Simulation summary

Formula & Space group & Method & Result \\
\hline
monoclinic Ca2CrRuO6 & P21/c & r2SCAN+U & energy above the convex hull 0.0 meV per atom; ρ 4.95 g/cc \\
Ga$_4$Sb$_2$O$_9$ & Pbam, #55 & DFT (r2SCAN) & calculated minimum direct band gap with spin-orbit coupling 3.34 eV \\
C$_4$H$_{12}$CuN$_{10}$O$_8$ & P2$_1$/c, #14 & r2SCAN+rVV10 & electron effective mass 11.00 m₀ \\
SnIn$_6$Mg$_2$ & C2/m, #12 & DFT (r2SCAN) & ρλ figure of merit along the worst transport axis 14.7 ×10⁻¹⁶ Ω m² \\